DFT results

r²SCAN+U shifted to the HSE06 gap run on Ca2WMoO6 (P21/c) finished: 589 nm index of refraction with vibration direction nearly normal to (001) = 2.28, refractive index for 589 nm light polarised at an angle of 43° to the a-axis = 2.39, refractive index at 589 nm for light polarized at 43° to b = 2.86
r²SCAN shifted to the HSE06 gap run on FePSe (P21/c) finished: refractive index n along [010] at λ = 589 nm = 4.46, principal index of refraction at λ = 589 nm with vibration direction 8° from c = 4.52, refractive index at 589 nm nearly normal to the bc plane = 5.23
r²SCAN shifted to the HSE06 gap run on Li3Sm2DyS6 (C2/m) finished: index of refraction at 589 nm for light polarized perpendicular to the ab-plane = 2.38, refractive index n along [010] at λ = 589 nm = 2.51, a-axis refractive index at 589 nm = 2.51
r²SCAN shifted to the HSE06 gap+SOC run on Ga2AtBr (C2/m) finished: refractive index n along [010] at λ = 589 nm = 2.50, principal index of refraction at λ = 589 nm with vibration direction 6° from c = 2.66, refractive index at 589 nm nearly normal to the bc plane = 2.76